Calculations on AlBaGa3N6Th in P1 with PBEsol yield a shear modulus of 54 GPa and a Young's modulus of 143 GPa. With r2SCAN, we obtain for CsCu3S2 in P-3m1 a shear modulus of 9 GPa and a Young's modulus of 24 GPa. With r2SCAN, we obtain for C5Ti4V in I4/m a shear modulus of 203 GPa and a Young's modulus of 489 GPa. With r2SCAN, we obtain for Nd3O14PbSn3Ta in P3121 a shear modulus of 88 GPa and a Young's modulus of 224 GPa.